DFT results

crystal; symmetry; system; theory; relative energy per cell of 3 atoms (reference spin state: largest moment 0.73 μB, sum of moments 0.73 μB) [eV]
zirconium disilicide; Cmcm, orthorhombic; freestanding [100]-oriented nanowire, 0.42 nm in diameter,, periodic ZrSi2 cell of 3 atoms, competing spin-polarized solution, site moments reaching 0.45 μ_B and adding up to 0.47 μ_B per cell; RPBE on rescaled r2SCAN geometries; 0.030